Crystal; Case; Method; Remark; Vacuum level offset between the modified and unmodified surfaces (modified minus unmodified), referenced to the bulk-like region of the slab [eV]
initially bare β-Si3N4(10-10), after adsorbing 4.5 H per nm²; 1.32 nm² cell; HSE06//r2SCAN+rVV10; a rebuilt layer, which a real surface needn't reach; -0.94